phonons alone in PBEsol, at 300 K predicts that cubic Zr<sub>4</sub>C<sub>3</sub>N (Pm-3m) has a mean free path of electrons at 300 K of 10.7 nm.

phonons alone in PBEsol, at 300 K gives hexagonal Lu<sub>3</sub>Ru<sub>3</sub>GeAs<sub>2</sub> (P-62m) a mean free path of electrons at 300 K of 11.9 nm.

phonons alone in PBEsol, at 300 K predicts that tetragonal LaIr<sub>2</sub>Si<sub>2</sub>N (I4/mmm) has a mean free path of electrons at 300 K of 5.8 nm.

phonons alone in PBEsol, at 300 K predicts that orthorhombic CuS (copper(II) sulfide) (Amm2) has a mean free path of electrons at 300 K of 9.3 nm.

phonons alone in PBEsol, at 300 K gives tetragonal Os<sub>2</sub>Au<sub>3</sub>Al<sub>3</sub> (P4/mmm) a mean free path of electrons at 300 K of 9.8 nm.

phonons alone in PBEsol, at 300 K gives shandite Ni<sub>3</sub>Sn<sub>2</sub>S<sub>2</sub> a mean free path of electrons at 300 K of 6.0 nm.

phonons alone in PBEsol, at 300 K gives tetragonal YbRu<sub>2</sub>P<sub>2</sub> (I4/mmm) a mean free path of electrons at 300 K of 13.9 nm.

phonons alone in PBEsol, at 300 K predicts that orthorhombic ZrGe (zirconium monogermanide) (Cmcm) has a mean free path of electrons at 300 K of 13.4 nm.

phonons alone in PBEsol, at 300 K predicts that NiH (Fm-3m) has a mean free path of electrons at 300 K of 17.8 nm.

phonons alone in PBEsol, at 300 K gives L12 MgAg<sub>3</sub> a mean free path of electrons at 300 K of 29.2 nm.

phonons alone in PBEsol, at 300 K gives tetragonal ZrTiAs (I4/mmm) a mean free path of electrons at 300 K of 9.1 nm.

phonons alone in r2SCAN, at 300 K predicts that rhombohedral Li<sub>2</sub>PdAg<sub>2</sub> (R-3m) has a mean free path of electrons at 300 K of 30.1 nm.